First-principles data

| Formula | Space group | System | Method | Remark | Result |
|---|---|---|---|---|---|
| wurtzite GaN | - | Ga self-interstitial complexed with substitutional B on the Ga site, charge 0, spin 1/2, about Cs symmetry, nucleus: N with 4 Ga at 1.91 to 1.98 Å, 2.66 Å from the atom with the most spin, mean of 2 alike | hybrid DFT (HSE06) | - | principal component of A(¹⁴N) with the smallest absolute value 2.68 MHz; intermediate-magnitude principal value of the ¹⁴N hyperfine tensor 2.69 MHz; largest-magnitude principal component of the nitrogen-14 hyperfine interaction 4.41 MHz; core spin-polarisation contribution to the ¹⁴N Fermi contact term -0.41 MHz |
| adsorbate-free Ni(111) surface | - | ordered monolayer of the amine C18H39N (R-NH2 → RNH2*, R = octadecyl), 5.5 molecules per square nanometre, with 2 in the computational cell | rev-vdW-DF2 | - | total number of gauche linkages in the tails 0 per cell; average number of bonds to the surface 1 per molecule; mean bonding distance between nitrogen in the molecule and nickel in the surface 2.06 Å |
| an extra Mo atom in amorphous Na2Si2O5 | - | mean over cells' lowest sites | HSE06 on r2SCAN geometries | not checked against measurements; a learned potential made the glass | transition level ε(+3/+2) measured from the VBM 2.45 eV; transition level ε(+2/+1) measured from the VBM 3.69 eV; transition level ε(+1/0) measured from the VBM 3.87 eV |
| alpha-Ge | - | F interstitial defect complexed with substitutional S, at the measured lattice, charge +1, atom: F with 1 Ge at 1.90 Å, part of the defect | DFT (r2SCAN) | - | net Bader charge on F in the ground state -0.81 e |
| the reaction Rh(CH2CHCH2)(CO)2* → Rh(CH2CHCH2)(CO)* + CO* on Al/Rh-terminated RhAl(110) precovered with 2.0 CH2CHCH2 per nm² | - | 1.01 nm² cell | r2SCAN+rVV10//rev-vdW-DF2 | the same calculation in rev-vdW-DF2 missed its lab check on clean surfaces' barriers | activation energy (E_a) relative to the adsorbed reactant state 0.32 eV; apparent activation energy relative to the gas-phase reactant -2.91 eV; transition-state energy relative to that on the clean surface, both referenced to the gas phase 0.14 eV |
| amorphous Al2O3 with 7.2 OH per nm² | - | surface O atom (bonded to H and 2 Al; donating an H bond to O; 2.5 Å below the adsorbate-free surface's top heavy atom) beside intact adsorbed octafluorocyclobutane, coverage 0.90 per nm² | r2SCAN ΔSCF on r2SCAN+rVV10 geometries | its lab check passed, but had no case like this; one small patch, and a learned potential made the glass; the surface is metastable, as it has a lower form; a bond of the surface opens | O 1s BE (vs. E_vac of the adsorbate-free surface, one-point calibration to experiment) 537.82 eV; O 1s core-level shift with respect to the substrate line 1.78 eV; initial-state part of BE(O 1s) − BE(substrate O 1s) 1.25 eV; O 1s core-level shift from the substrate line (final-state part only) 0.53 eV |
| HfZrO₄ | Pc, monoclinic | substitutional Sr on the Hf site, N↑ − N↓ equivalent to 1 μB at q = -1 and 0 μB at q = -2 | HISS | one charge is never the lowest (negative U); such values missed their lab check | vertical PL energy, conduction band electron captured by the defect at q = -1 3.23 eV; E_abs for electron photoemission to the conduction band from q = -2 (vertical) 6.45 eV |
| InGaZnO4 | P2/m | Li on Zn's site next to Mg on Zn's site, Ga and Zn ordered in rows, charge +1, spin 1, about Cs symmetry, nucleus: O with 1 Ga at 1.92 Å, 1 Li at 1.99 Å and 1 Zn at 2.04 Å, with the most spin, mean of 2 alike | hybrid DFT (HSE06) | - | oxygen-17 hyperfine interaction tensor eigenvalue closest to zero 37.9 MHz; intermediate-magnitude principal value of the ¹⁷O hyperfine tensor 38.6 MHz; ¹⁷O principal hyperfine coupling constant (largest in magnitude) -152 MHz; core contribution to the ¹⁷O Fermi contact term 54.4 MHz |
| wurtzite AlN | - | substitutional Hf on the Al site complexed with substitutional Hf on the Al site, charge +1, spin 1/2, about Cs symmetry, nucleus: Al with 4 N at 1.86 to 1.90 Å, 3.15 Å from the atom with the most spin, mean of 2 alike | DD-PBE0 on HSE06 geometries | - | e²qQ/h of ²⁷Al -3.65 MHz; N↑ − N↓ in the atom's Voronoi cell 0.005 electrons |
| bare ruthenium (0001) substrate | - | band of the antisymmetric C-H stretch of CH3 bonded to Si (2 modes per cell) at the reacting site after the step SiHMe3 → SiMe3* + H*, 1.0 nm² surface cell | r2SCAN+rVV10 | not checked against measurements; the product may have lower forms | out-of-plane IR intensity per cell 2.9 km/mol |
| Si-I | - | substitutional Te complexed with substitutional Pt, N↑ − N↓ equivalent to 1 μB at q = +1 and 0 μB at q = 0 | HISS | the spin is unsure; such values missed their lab check | vertical PL energy, conduction band electron captured by the defect at q = +1 0.45 eV; E_abs for electron photoemission to the conduction band from q = 0 (vertical) 0.83 eV; vertical transition energy for radiative hole capture, initial charge state 0 0.59 eV; vertical optical ionization energy, hole to the valence band, initial charge state +1 0.97 eV |
| cyclo[CCHCHCHCHCH] adsorbed on Si-terminated Mo3Si(110) precovered with 17.7 Si per nm² | - | supercell area of 1.35 nm² | RPBE//rev-vdW-DF2 | the same calculation in rev-vdW-DF2 missed its lab check on clean surfaces; the surface itself rearranges; the search may have missed a lower arrangement of the layer | energy of formation from CH₄(g) and H₂(g) 7.23 eV; E_ads − E_ads(clean surface), positive if weaker -0.71 eV |
| a-InGaZnO (In:Ga:Zn = 2:1:3) | - | O atom (bonded to 1 In, 1 Ga and 2 Zn; 2.64 Å from the defect) at an O vacancy holding one H (charge -1; as H on metal; the missing O was bonded to 3 In and 1 Zn; nearest metals In at 2.0 Å, Zn at 2.4 Å, In at 2.4 Å, In at 2.5 Å and Zn at 2.9 Å) | HSE06 on r2SCAN geometries | such values missed their lab check; a learned potential made the glass; metals trap two of the electrons, and in HSE06 such forms are almost never as stable as charge +1; includes a lasting rearrangement of the glass | ¹⁷O quadrupole coupling C_Q (eQV_zz/h) 1.55 MHz |
| a-SiO₂ on a-InGaZnO₄ (model 2) | - | O vacancy with 2 N in place of 2 O beside it (charge 0; 2.6 Å into the amorphous InGaZnO4 from the interface; nearest its centre are Ga at 1.0 Å, N at 1.1 Å and N at 2.0 Å) in a stack | PBEsol on HSE06 geometries | atoms' shifts narrowly missed their lab check; one small model of the interface; includes a wider rearrangement of the stack; atoms move off their sites | defect-induced ΔE_B(O 1s) (initial state, one atom 3.5 Å from the defect center, higher of 2 distinct values there) 0.33 eV; O 1s ΔBE due to the defect (initial state, single atom, r = 3.6 Å from the defect centre) -0.26 eV; Ga 2p ΔBE due to the defect (initial state, single atom, r = 3.7 Å from the defect centre) -0.16 eV; O 1s ΔBE due to the defect (initial state, single atom, r = 4.0 Å from the defect centre) -0.71 eV; O 1s ΔBE due to the defect (initial state, single atom, r = 4.2 Å from the defect centre) 0.21 eV; O 1s ΔBE due to the defect (initial state, single atom, r = 4.3 Å from the defect centre) -0.05 eV |
| amorphous In-Ga-Zn oxide (In:Ga:Zn = 2:1:1) | - | O atom (bonded to 3 In and 1 Zn; 3.47 Å from the defect) at an O vacancy (charge +2; the missing O was bonded to 2 In and 1 Ga; nearest metals In at 2.0 Å, In at 2.3 Å, Ga at 2.5 Å, In at 3.1 Å and In at 3.4 Å) | DFT (r2SCAN) | not checked against measurements; a learned potential made the glass; includes a lasting rearrangement of the glass; without the cell's charged background, about 0.2 eV higher per unit of positive charge; with the core hole its sign may differ | O 1s binding energy shift in the initial-state approximation, relative to the O mean in the pristine film 0.43 eV; change in the atom's initial-state O 1s binding energy on introducing the defect 0.28 eV |
| inward hopping of H atoms at the CoSi₂(110) surface with Co/Si termination | - | surface → subsurface (0–2.15 Å) step for the most weakly bound of 9.9 H nm⁻² (8/cell), between the most stable sites of each, other adatoms on the surface, no tunneling | BEEF-vdW + harmonic transition-state theory on rescaled rev-vdW-DF2 geometries and vibrations | not checked against measurements; metastable, as a structure with another adatom moved lies lower; rough, as the saddle is mainly a motion of other atoms; the saddle leads to a state with another adatom moved | common logarithm of the first-order rate constant (s⁻¹) at 200 °C -1.0; common logarithm of the first-order rate constant (s⁻¹) at 300 °C 1.5; common logarithm of the first-order rate constant (s⁻¹) at 400 °C 3.2 |
| B1 MgO | - | substitutional Ni on the Mg site, minimum-energy configuration at every charge state | DD-r2SCAN | not checked against measurements | ΔV_rel (q = -1, E_F = E_V) 4.2 Å^3; Ω_rel for q = -1 with E_F at the conduction-band minimum -6.2 Å^3 |
| MgZnSe₂ | P4̄m2, tetragonal | substitutional Ag on the Mg site, ordered phase of the alloy | DD-RSH-CAM | a lower state may be missing; this method missed its lab check on levels | emission linewidth at 300 K for electron capture by the 0 charge state 0.30 eV |
| amorphous indium zinc oxide with an atomic In:Zn ratio of 1:2 | - | Zn atom (bonded to 4 O; 2.93 Å from the defect) at interstitial H (charge -1; as H on metal; nearest metals Zn at 1.7 Å, In at 2.0 Å, Zn at 2.7 Å, In at 2.8 Å and Zn at 2.9 Å) | DFT (r2SCAN) | not checked against measurements; a learned potential made the glass; usually not the lowest form at this charge; includes a lasting rearrangement of the glass; without the cell's charged background, about 0.2 eV higher per unit of positive charge; with the core hole its sign may differ | Zn 1s binding energy shift in the initial-state approximation, relative to the Zn mean in the pristine film 0.02 eV; change in the atom's initial-state Zn 1s binding energy on introducing the defect 0.04 eV |
| anatase TiO₂ | I4₁/amd, tetragonal | interstitial N diffusion, path: the lowest for long-range travel within one plane, charge -1 | hybrid DFT (HSE06) | not checked against measurements | lowest eigenvalue of the saddle-point elastic dipole tensor relative to the orientation-averaged ground state (positive for lattice expansion) -4.4 eV; intermediate principal component of the activation elastic dipole, saddle point minus orientation-averaged ground state (positive if it expands the crystal) -1.2 eV; largest principal value of the saddle-point elastic dipole tensor relative to the orientationally averaged ground-state dipole tensor (positive for lattice expansion) 3.5 eV |
| a-InGaZnO (In:Ga:Zn = 3:1:1) | - | O atom (bonded to 4 In; 3.40 Å from the defect) at interstitial H (charge -1; as a hydroxyl; nearest metals Ga at 2.5 Å, In at 2.6 Å, In at 2.7 Å, Zn at 2.8 Å and In at 2.8 Å) | DFT (r2SCAN) | not checked against measurements; a learned potential made the glass; it may ionize in a larger cell; metals trap two of the electrons, and in HSE06 such forms are almost never as stable as charge +1; without the cell's charged background, about 0.2 eV higher per unit of positive charge; with the core hole its sign may differ | O 1s binding energy shift in the initial-state approximation, relative to the O mean in the pristine film -0.20 eV; change in the atom's initial-state O 1s binding energy on introducing the defect -0.60 eV |
| amorphous Ga-Zn oxide (Ga:Zn = 1:2) | - | O atom (bonded to 1 Ga and 2 Zn; to 1 Ga and 3 Zn without the defect; 3.39 Å from the defect) at an O vacancy with one H 3.9 Å away (charge -1; as H on metal; the missing O was bonded to 1 Ga and 3 Zn; the metals nearest to the vacant site are Zn at 1.5 Å, Zn at 1.6 Å, Zn at 1.8 Å, Zn at 2.0 Å and Zn at 3.3 Å) | LAK on r2SCAN geometries | such values missed their lab check; a learned potential made the glass; metals trap two of the electrons, and in HSE06 such forms are almost never as stable as charge +1 | ¹⁷O quadrupole coupling C_Q (eQV_zz/h) 4.60 MHz |
| bixbyite Y₂O₃ | - | substitutional Bi on the Y site, charge -1, spin 1/2, on the Y site with 6 O at a mean 2.28 Å, about C3 symmetry, nucleus: Y with 6 O at 2.19 to 2.38 Å, 3.56 Å from the atom with the most spin, mean of 3 alike | hybrid DFT (HSE06) | this charge is never the stable one; the isotropic part lacks core polarization | isotropic part of the ⁸⁹Y hyperfine tensor 0.45 MHz; ⁸⁹Y dipolar hyperfine coupling constant T (A∥ = A_iso + 2T) -0.33 MHz |
| the reaction NiCp(NO)* → Ni(NO)* + (Cp)* on Ni-terminated δ-Ni2Si(100) (axes b < a < c) precovered with 7.6 H per nm² | - | 1.05 nm² cell | harmonic transition-state theory on rev-vdW-DF2 | this method missed its lab check on clean surfaces' barriers; the barrier may be too high, as the path starts above the reactants' lowest state; the layer rearranges into a higher form than its reference, and a lower one may exist; may be too fast, as any rise to the separated fragments isn't counted | log10(s_r) at 300 °C, with s_r the reactive sticking coefficient without blocking by the layer 0.0 |